r2SCAN meta-GGA predicts that interstitial H in loosely packed, low-density amorphous InGaZnO4 (5.53 g/cm³) (168-atom sample no. 7, Fermi level at the conduction band minimum, against ½H2) (remark: a learned potential made the glass; not checked against measurements; includes a lasting rearrangement of the glass) has a formation energy of a hydroxyl with two nearby trapped electrons at the most stable site in charge state -1 of -0.28 eV.